| compound | symmetry | system | theory | result | lab value |
|---|---|---|---|---|---|
| FeGa₃N₃O₉Zn₈(010) surface | P1 | - | r2SCAN | surface energy σ 1.20 J m⁻² | - |
| BrO₇Ta₃ | Cmcm | - | DD-r2SCANH with spin-orbit coupling | computed bandgap 3.74 eV | - |
| B₃BeNi₂ | Cmcm | - | r2SCAN | shear modulus G 87 GPa; modulus of elasticity in tension 231 GPa | - |
| HfMgO₃ | R3̄ | Clᵢ | r2SCAN, against HSE06's band edges | acceptor CTL w.r.t. VBM 2.82 eV | - |
| Al₅As₅Be₂Te₅Zn₃ | P222₁ | - | r2SCAN | total magnetic moment per atom 0.00 μ_B/atom | - |
| GeSi | P2₁ | - | HSE06 | computed bandgap 1.00 eV | Si0.5Ge0.5 (alloy, amorphous): optical gap 1.43 eV (film, hydrogenated a-Si,Ge:H, about 50 at.% Ge, magnetron sputtered, Tauc plot) |
| Ba₃BrNb₉O₁₄ | P4mm | - | r2SCAN | density ρ 6.58 g cm⁻³; E_coh per atom 6.51 eV/atom; DOS at the Fermi level 0.168 per eV per atom | - |
| HfSTe | Pnma | - | HSE06 | computed minimum direct energy gap 0.39 eV; bandgap calculated with spin–orbit coupling (SOC) 0.31 eV | - |